We ran r2SCAN meta-GGA on an O atom (bonded to 2 In and 1 Ga; to 2 In, 1 Ga and 1 Zn without the defect; 3.93 Å from the defect) at interstitial H (charge -1; as a hydroxyl; nearest metals Ga at 2.3 Å, In at 2.4 Å, Ga at 2.4 Å, Ga at 2.6 Å and In at 3.0 Å) in non-crystalline InGaZnO₄ (remark: such values missed their lab check; a learned potential made the glass; metals trap two of the electrons, and in HSE06 such forms are almost never as stable as charge +1; includes a lasting rearrangement of the glass) and found that its ¹⁷O C_Q is 4.79 MHz and its quadrupolar asymmetry parameter ηQ is 0.45.